Calculated properties

ωB97X-D3(BJ) gives the transition state of the gas-phase protolysis WF6 + CH3CH(CH3)OH → W(CH3CH(CH3)O)F5 + HF (singlet path) a magnitude of the imaginary frequency of 358 cm-1 and a total Hirshfeld charge on the first reactant's atoms of -0.15 e.
DFT-r2SCAN gives a pair made of a Si atom occupying a Hf lattice site and a Si atom occupying a Hf lattice site in polar orthorhombic hafnium oxide (Pca21) (lowest formation energy configuration for each q) (remark: not checked against measurements) a relaxation volume (charge 0) of -8.4 Å³, a slope of the formation energy with tensile biaxial strain in the (001) plane (charge 0) of -22 meV/% and a slope of the formation energy with tensile strain under uniaxial stress along [100] (charge 0) of -124 meV/%.
HSE06 on r2SCAN geometries predicts that an O atom (bonded to 4 In; 3.39 Å from the defect) (the higher in coupling of 2 such) at an O vacancy (charge 0; the missing O was bonded to 3 In; nearest metals In at 1.7 Å, In at 2.1 Å, In at 2.1 Å, In at 3.1 Å and In at 3.6 Å) in amorphous indium gallium zinc oxide with an atomic ratio of In:Ga:Zn = 10:1:1 (remark: such values missed their lab check; a learned potential made the glass; the sign means little, as η is near 1) has a quadrupole coupling C_Q of ¹⁷O of -1.90 MHz.
transition-state theory with Eckart tunneling on ωB97M-V//ωB97X-D3(BJ) gives the gas-phase reaction Hf(CH3O)(MeCp)2(CH3) + C6H5OH → Hf(OC6H5)(CH3O)(MeCp)2 + CH4 (second reactant: a molecular model of a phenolic hydroxyl; surface modeled: an oxidised carbon mask, or a resist) (remark: not checked against measurements) a log10 of the reaction probability per collision (100 °C, high-pressure limit) of -10.9, a log10 of the reaction probability per collision (200 °C, high-pressure limit) of -10.2, a log10 of the reaction probability per collision (300 °C, high-pressure limit) of -9.7 and a log10 of the reaction probability per collision (400 °C, high-pressure limit) of -9.3.
RPBE//rev-vdW-DF2 predicts that O3 on acac-precovered Ir(111) (1.9 acac/nm²) (1.61 nm² cell, acac: acetylacetonate) (remark: the same calculation in rev-vdW-DF2 missed its lab check on clean surfaces; an adsorbed state may be short-lived; it may split as it lands) has an adsorption energy (negative if bound) of -1.89 eV.
PBE0-D3(BJ)//ωB97X-D3(BJ) predicts that the gas-phase dissociative ionization e⁻ + EtCHO → CH3CH2CO + H⁺ + 2 e⁻ (parent molecule: propanal) has a thermochemical threshold energy at 0 K of 17.30 eV.
RPBE gives interstitial H at the basal ⟨a⟩ edge dislocation in Co (P63/mmc) (Burgers vector 1/3⟨11-20⟩, line along ⟨1-100⟩, glide plane (0001), one defect per 8.7 Å of line) a distance from H to its nearest atom (at the core) of 1.79 Å, a Löwdin charge of H (at the core) of -0.27 e, a Hirshfeld moment of H (at the core) of 0.01 μB, a distance of its best site from the core's centre of 7.1 Å and an excess Voronoi volume of its best site in the clean core of 4.0 %.
DFT-PBEsol gives Ti on Mo's site at the 1/2⟨111⟩ edge dislocation in molybdenum (Im-3m) (1/2⟨111⟩(110) slip system, dislocation line along ⟨112⟩, one defect every 7.7 Å along the dislocation) a distance from Ti to its nearest atom (at the core) of 2.68 Å, a Löwdin charge of Ti (at the core) of 0.34 e, a distance of its best site from the core's centre of 1.7 Å and an excess Voronoi volume of its best site in the clean core of 15.5 %.
PBE0-D3(BJ)/SMD//B3LYP-D4 with no outer waters predicts that the conversion of [Ni(H2O)6]²⁺ to the neutral complex [Ni(S2O3)(H2O)5] in aqueous solution by uptake of S2O3²⁻ and loss of H2O (ligand, in any protonation state: thiosulfate) (remark: the same calculation in ωB97M-V/SMD missed its lab check; the method's mean absolute error on like measurements is 8.8 log units) has a log10 of the binding constant at 25 °C of 13.6.
optB88-vdW//rev-vdW-DF2 gives CH3CH2CH2CH3(ads) → CH3CH2CH2CH2(ads) + H(ads) on Si-terminated C54-phase TiSi2(111) (remark: the same calculation in rev-vdW-DF2 missed its lab check) an activation barrier from the adsorbed reactant of 1.52 eV and an energy of the transition state relative to the gas-phase reactant of 1.06 eV.
DFT-HSE06 gives interstitial O in amorphous Ga-Zn oxide (Ga:Zn = 1:1) (at a site where it rests at charge 0 as a peroxide ion, with O bonded to Zn at 2.02 Å, Ga at 2.04 Å, Zn at 2.25 Å, and O bonded to Zn at 1.99 Å, Zn at 2.02 Å) (remark: a learned potential made the glass; not checked against measurements, and a related check on crystals missed; a single hole may be bound too weakly; one site in one model) a transition level below conduction band (0/-1) of 1.07 eV, a transition level below conduction band (-1/-2) of 1.88 eV, a transition level above valence band (0/-1) of 2.10 eV and a transition level above valence band (-1/-2) of 1.29 eV.
RPBE//rev-vdW-DF2 predicts that the ring opening of cyclic C6* to a C6* chain on the Si-terminated Mo3Si(110) surface (chain-C6: a chain of bare carbon atoms, ring-C6: a ring of bare carbon atoms) has an activation barrier from the adsorbed reactant of 0.67 eV.
LC-ωPBE-D3(BJ)/SMD//B3LYP-D4 gives the WO2(OH)-OWO2OH + 2 HF reaction (aqueous, W-O cleavage, WO3 cluster model) (via initial addition of the incoming ligand to the metal, 1 M etchant as a preformed complex, 3 added explicit waters) (remark: this method missed its lab check; includes the metal's uptake of water; the metal may hold too few waters; forms with a further bridge, which can be much lower, were left out) a Gibbs energy of the reactant complex relative to the separated reactants (25 °C) of 11.4 kJ/mol, a Gibbs energy of the first intermediate relative to the separated reactants (with the bond whole and a new group other than water on the metal, 25 °C) of -44.5 kJ/mol, a Gibbs energy of the second transition state relative to the separated reactants (3 H transfers, 25 °C) of -1.2 kJ/mol, a Gibbs energy of the second intermediate relative to the separated reactants (with the bond whole and a new group other than water on the metal, 25 °C) of -14.5 kJ/mol and a Gibbs energy of the product complex relative to the separated reactants (25 °C) of -8.9 kJ/mol.
DFT-r2SCAN predicts that an In atom (with a share of the trapped electrons; neighbours O at 2.14, 2.17, 2.28, 2.28 and 2.43 Å; nearest metal Zn at 2.78 Å; 1.8 Å from the defect) at an O vacancy (charge 0; the missing O was bonded to 2 In and 1 Zn; nearest metals In at 1.7 Å, Zn at 1.7 Å, In at 1.8 Å, Zn at 3.4 Å and Zn at 3.5 Å) in a-In-Zn-O (cation ratio In:Zn = 1:1) (remark: a learned potential made the glass) has a gain of s electrons in the atom's sphere (relative to the same atom without the defect) of 0.05.
B2GP-PLYP-D3(BJ)//ωB97X-D3(BJ) predicts that the gas-phase dissociative electron attachment e⁻ + As(tBu)Cl2 → AsCl2 + tBu⁻ (remark: not checked against measurements) has a thermochemical threshold energy at 0 K of 2.63 eV.
r2SCAN+rVV10 predicts that the etch step F2(g) → F (on a further Si) + F (on its neighbour Ge and a further Si), with the surface's Ge-Si parted (the first reaction of F2 near the Ge-Ge back bond of (*Ge)2GeF2; once the site has reacted with 1 F2) on 2×1-reconstructed Si0.5Ge0.5(100) surface, one F per dimer atom (in-plane supercell area: 1.22 nm2) (remark: not checked against measurements; one random arrangement of the alloy) has an adsorption energy before reaction (negative if bound) of -0.20 eV and a reaction energy (from the separated reactants to the product) of -5.89 eV.